First-principles data

Compound; Symmetry; Case; Method; Remark; CBM depth below vacuum [eV]
AgBa₂Si; -; (11-20) thin film, thickness ≈ 9 Å, indices referred to the ordered cell, Cu substituted for the outermost Ag; r2SCAN; doubtful: the cells may be in different spin or electronic states, so their differences needn't come from the stated change; 2.18
ThOHCl; No. 166; 2D sheet, 1L; LDA; -; 4.17
CdKRbO₂(110) slab; No. 107; 11.3 Å thick film; HSE06; -; 1.78
Al₂B₄N₅P; No. 146; 2D sheet, N = 2 layers; LDA; doubtful; 4.61
ordered Ba₀.₅Ca₀.₅O(010) slab; No. 62; 3.7 Å thick film; r2SCAN; -; 0.75
Si₂CSn(100) slab; No. 42; 16.5 Å thick film; HSE06; -; 3.82
TiHf₂S₄Se₂; No. 12; 2D sheet, 1L; LDA; -; 5.59
Cu₂GeSSe₂(100) slab; No. 36; 17.3 Å thick film; vdW-DF2; -; 4.84
Pb4S3Se; P21/m; (010) surface, 6.3 Å film; LDA; -; 4.15
Cd₄NaAs₃(11-20) slab; No. 166; 4.4 Å thick film; SOGGA; -; 3.76
AlGa₂AsTe₃(010) slab; No. 8; 8.2 Å thick film; r2SCAN; -; 4.11
InGa2BAs4; Cm; (010) surface, 7.8 Å film; HSE06; -; 3.93
PbBiO2F; P21/m; (010) surface, 7.7 Å film; LDA; -; 2.54
Te2Se; -; neutral Se-on-Te antisite (3-fold site) in a sheet, 48-atom cell; PBEsol; doubtful; 4.95
Cu₂BaSb₂Se₆(010) slab; No. 2; 6.8 Å thick film; LDA; -; 4.70
Cd3ZnS3Te; P3m1; (11-20) surface, 10.3 Å film; OFR2; -; 3.97
Cd₂MgS₃(100) slab; No. 36; 12.2 Å thick film; HSEsol+SOC; -; 3.87
MgZnO2; Pna21; (100) surface, 14.1 Å film; BEEF-vdW; -; 3.76
SrO₂(100) slab; No. 63; 5.2 Å thick film; EV93; -; 1.60
VAgCs₂S₄(010) slab; No. 70; 13.9 Å thick film; r2SCAN; -; 3.45
ordered WS₁.₅Te₀.₅; -; vanadium at the W position (next to 5 S and 1 Te) in a sheet, substitution level 1/12; HISS; doubtful; 5.56
ordered Cs₀.₅K₀.₅C(010) slab; No. 62; 5.9 Å thick film; HISS; -; 0.53
In₂Rb₂As₂O(010) slab; No. 12; 10.7 Å thick film; BEEF-vdW; -; 3.48
Mo₄S₅Se₂Te; -; 2D sheet; r2SCAN; doubtful; 3.92